compound  system  method  result
gallium mononitride (GaN)  In_Ga-Mn_Ga pair, charge -1, spin 5/2, about Cs symmetry, nucleus: Ga with 4 N at 1.89 to 1.96 Å, 3.24 Å from the atom with the most spin, mean of 2 alike  PBEsol on HSE06 geometries  ⁶⁹Ga nuclear quadrupole coupling eQV_zz/h -12.4 MHz; atomic spin population (Voronoi partitioning) 0.015 electrons
β-gallium sesquioxide  point defect W_Ga, charge 0, spin 3/2, on the Ga site with 6 O at a mean 2.00 Å, about Cs symmetry, nucleus: Ga with 4 O at 1.83 to 1.86 Å, 3.36 Å from the atom with the most spin, mean of 2 alike  HSE06  ⁶⁹Ga nuclear quadrupole coupling eQV_zz/h 14.6 MHz; asymmetry of the EFG tensor 0.82; atomic spin population (Voronoi partitioning) 0.006 electrons; s-projected spin magnetization within the atom's PAW sphere 0.004 electrons; local p-channel spin population (PAW-sphere projection) 0.003 electrons; Nd↑ − Nd↓ in the atom's PAW sphere 0.001 electrons